First-principles data

Calculations on Sc3Pd2Cu in P4/mmm with hybrid DFT (HSE06) yield a calculated energy gap of 0.00 eV.
Calculations on InZr2N3 in C2/m with PET-OMat-S (machine-learned potential) yield a highest Γ-point phonon frequency of the simulation cell of 557.4 cm^-1.
With hybrid DFT (HSE06), we obtain for CaMgZnAl in F-43m a formation energy of -0.13 eV atom⁻¹.
With HISS, we obtain for NiCoO2 in R-3m a min. optical phonon freq. at Γ (imag. as negative) of 207.3 cm^-1.